First-principles data

Formula & Space group & Case & Method & Remark & Result \\
\hline
CaCo2B2N & I4/mmm & Se substituting for N, 1 in 5 & HSEsol & doubtful: the cell isn't fully relaxed & DOS within ~0.4 eV of E$_F$ 0.187 states/eV per atom; DOS spin polarization near E$_F$ -16.62 %; net μ$_{spin}$ per cell 2.185 μB; maximum spin magnetic moment on a single atom 1.292 μB \\
Pa3As4 & I-43d & P substituting for As, 1 in 16 & DFT-HSE06 & - & DOS within ~0.4 eV of E$_F$ 0.907 states/eV per atom \\
TiAl2 & I4/mmm & neutral Al vacancy, 27-atom cell & DFT-r2SCAN & - & DOS within ~0.4 eV of E$_F$ 0.628 states/eV per atom \\
SrLa3Rh8 & R3m & - & HISS & - & DOS within ~0.4 eV of E$_F$ 0.443 states/eV per atom \\
La$_3$Te$_2$S & P$\bar{3}$m1 & neutral interstitial La, supercell of 24 atoms & DFT-HSE06 & - & DOS within ~0.4 eV of E$_F$ 0.440 states/eV per atom \\
WSi5C6 & Pmm2 & neutral C vacancy (site 2 of 4), 48-atom cell & DFT-r2SCAN & - & DOS within ~0.4 eV of E$_F$ 0.213 states/eV per atom \\
EuAgCuGe$_2$ & F222 & - & DFT-HSE06 & - & DOS within ~0.4 eV of E$_F$ 0.302 states/eV per atom; DOS spin polarization near E$_F$ 8.04 %; maximum spin magnetic moment on a single atom 6.938 μB \\
Nb$_8$Ir & Fmmm & - & DFT-PBEsol & - & DOS within ~0.4 eV of E$_F$ 0.833 states/eV per atom \\
Li$_5$IrO$_4$ & C2/m & neutral vacancy on the Li sublattice (site 2 of 3), supercell of 30 atoms & DFT-PBEsol & doubtful & DOS within ~0.4 eV of E$_F$ 0.308 states/eV per atom; DOS spin polarization near E$_F$ -5.27 %; net μ$_{spin}$ per cell 2.65 μB; maximum spin magnetic moment on a single atom 1.420 μB \\
HfTaSe3Te & P3m1 & As substituting for Te, 1 in 4 & r2SCAN+D3(BJ) & - & DOS within ~0.4 eV of E$_F$ 0.334 states/eV per atom \\
Mg$_2$ScAu$_4$Al & R$\bar{3}$m & neutral Sc antisite on the Mg site, supercell of 32 atoms & OFR2 & - & DOS within ~0.4 eV of E$_F$ 0.381 states/eV per atom \\
Y6As5S & C2/m & neutral S interstitial, 36-atom cell & rMS-RPBEl & - & DOS within ~0.4 eV of E$_F$ 0.137 states/eV per atom \\